Crystal	Case	Functional	Remark	Result
clean titanium (0001) surface	ordered monolayer of the phosphonic acid C8H19O3P (R-PO(OH)2 → RPO3H* + ½ H2, R = octyl)	BEEF-vdW on rev-vdW-DF2 geometries	not checked against measurements; r2SCAN+rVV10's magnetism here may be an artefact; a small difference, which magnifies errors; at one density or more, a packing with broken molecules is lower, so the layer may not last; at one density or more, without spin, though the layer may be magnetic; at one density or more, a packing that reacted further is lower, so the layer may not last	ΔE per added molecule (3.37 → 3.85 molecules/nm², ΔE < 0 favorable) -3.0 eV
a C vacancy with added 4 H near the interface of SiO2 on the polar faces of 4H-SiC	3.8 Å into the 4H-SiC from interface 1, the Si face, (0001), of 4H-SiC against SiO2	HISS	one site in one model; shallow levels aren't counted	stable charge state at the VBM of 4H-SiC 2 e; stable charge state at the CBM of 4H-SiC 0.00 e
one F atom replacing one O atom in amorphous In-Ga-Zn oxide (In:Ga:Zn atomic ratio 5:1:3)	O site coordinated by one Ga (1.92 Å), one Zn (2.14 Å) and two In (2.26, 2.28 Å) in the pristine host	DD-PBE0	a learned potential made the glass; not checked against measurements; one site in one model	Fermi level, counted upwards from the conduction band minimum, at which the ion takes two electrons and parts into a neutral O vacancy and a distant ion (charge +1) 0.61 eV
diamond cubic Si	B_{Si}-Feᵢ, charge +1, Cs but nearly C3v symmetry, local vibrational mode: the 2nd highest of 2	r2SCAN meta-GGA	-	Δω_harm (¹¹B→¹⁰B at defect B) 19.1 1/cm; ²⁸Si→³⁰Si isotope shift of the harmonic frequency for one Si atom 2.12 Å from the defect's B -2.6 1/cm